First-principles data

At the mBJ level, Li2TlGaTe4 in I-4, no. 82 ([001] axis strained uniaxially by +1%) shows a computed smallest direct gap of 1.533 eV.